Computed values

RuPd3Si4 in Pm / GGA-PBEsol / ΔEf: -0.66 eV/atom
AgAuCuSn in P21/m / r2SCAN+SOC (remark: doubtful: it includes the strain energy of another functional's geometry) / ΔEf: 0.02 eV/atom
Pd5Zn2Al in I4/mmm, no. 139 / PET-OMat-S (machine-learned potential) / ΔEf: -0.60 eV/atom
Sr2AgPdNi7Au in P-6m2, no. 187 / WC (remark: doubtful: it includes the strain energy of another functional's geometry) / ΔEf: -0.03 eV/atom
Ta5Sn in Cmmm / HSE (remark: doubtful: it includes the strain energy of another functional's geometry) / ΔEf: -0.10 eV/atom
Au2Ag2Sn in C2/c, no. 15 / PET-MAD-S 1.6 (machine-learned potential) / ΔEf: -0.03 eV/atom
Mg2La8In in C2/m, no. 12 / SOGGA (remark: doubtful: it includes the strain energy of another functional's geometry) / ΔEf: -0.09 eV/atom
Ti5Te4 in I4/m, no. 87 / PET-OMat-S (machine-learned potential) / ΔEf: -0.69 eV/atom
Na2H6PtO6 in P-3, sheet, 1 layer / vdW-DF-cx / ΔEf: -1.14 eV/atom
CuZnP2O7 in C2/c, no. 15 / MACE-MPA-0 (machine-learned potential) / ΔEf: -1.94 eV/atom
In2Ga6As2Bi3Sb3 in C2 / r²SCAN / ΔEf: -0.16 eV/atom
Pb2TaRuO6 in R-3 / SevenNet-l3i5 (machine-learned potential) / ΔEf: -1.62 eV/atom
Sr2MgSn in Fm-3m / r2SCAN+D3(BJ)-ATM / ΔEf: -0.47 eV/atom
CdHg4SeTe4 in P1, no. 1 / PET-MAD-S 1.6 (machine-learned potential) / ΔEf: -0.30 eV/atom
LaLu2AlO6 in Pmn2_1, no. 31 / r²SCAN / ΔEf: -3.46 eV/atom
ZrTi2Se6 in C2/m, no. 12, freestanding sheet, thickness 1 layer / r2SCAN+D3(BJ) / ΔEf: -1.28 eV/atom
Lu2Zr2O7 in C2/m, no. 12 / r2SCAN+D3(BJ)-ATM / ΔEf: -3.70 eV/atom
WPtAu in P4/nmm, no. 129 / vdW-DF3-opt2 (remark: doubtful: it includes the strain energy of another functional's geometry) / ΔEf: -0.13 eV/atom
Y2Pt2Bi in P4/mbm / r2SCAN+SOC (remark: doubtful: it includes the strain energy of another functional's geometry) / ΔEf: -1.12 eV/atom
AgSn2Se3 in Immm, no. 71 / r²SCAN / ΔEf: -0.35 eV/atom
HfTiNi2SiGe in Cm, no. 8 / HSE / ΔEf: -0.83 eV/atom
Pd3AuZn4 in P4/mmm, no. 123 / r2SCAN+SOC (remark: doubtful: it includes the strain energy of another functional's geometry) / ΔEf: -0.50 eV/atom
La2ScPd4Sb3 in P-4m2, no. 115 / PET-OMat-S (machine-learned potential) / ΔEf: -0.95 eV/atom
Hf3WPd4Si4 in Pm / r²SCAN / ΔEf: -0.78 eV/atom
Mn3Ge2 in R-3m, no. 166 / DFT-LDA (remark: doubtful: it includes the strain energy of another functional's geometry) / ΔEf: 0.08 eV/atom
RuCo2Al in Fm-3m / PET-OMat-S (machine-learned potential) / ΔEf: -0.14 eV/atom
La4PdZn in P4/mcc, no. 124 / vdW-DF2 (remark: doubtful: it includes the strain energy of another functional's geometry) / ΔEf: -0.28 eV/atom
Pu4Se3S in Pm-3m, no. 221 / r²SCAN / ΔEf: -2.06 eV/atom
SrIrNiSb2 in P4/nmm, no. 129 / r²SCAN / ΔEf: -0.59 eV/atom
La2FeGe4 in Amm2, no. 38 / r²SCAN (remark: doubtful) / ΔEf: -0.62 eV/atom
HfTeSe4 in P2/m, no. 10, freestanding sheet, thickness 1 layer / rVV10 / ΔEf: -0.50 eV/atom
InAu7Ge2 in I4/mmm, no. 139 / r²SCAN / ΔEf: 0.03 eV/atom